* Lu2ZrO5 in P-1, window: 120 400: DFT-r2SCAN scattering efficiency of the strongest Raman line between 120 and 400 cm⁻¹ 19.0 10⁻⁹ per cm and steradian, scattering efficiency of all the Raman lines between 120 and 400 cm⁻¹, longitudinal ones aside 175.2 10⁻⁹ per cm and steradian, share of the strongest Raman line between 120 and 400 cm⁻¹ in the spectrum's area 5 %, highest vibration at Γ, without the longitudinal shift 814 cm⁻¹
* P2H in C2/m, No. 12, window: 120 400: perturbation theory for the Raman spectrum (r2SCAN, on optB88-vdW's modes) scattering efficiency of the strongest Raman line between 120 and 400 cm⁻¹ 2580.5 10⁻⁹ per cm and steradian, scattering efficiency of all the Raman lines between 120 and 400 cm⁻¹, longitudinal ones aside 4859.9 10⁻⁹ per cm and steradian, share of the strongest Raman line between 120 and 400 cm⁻¹ in the spectrum's area 15 %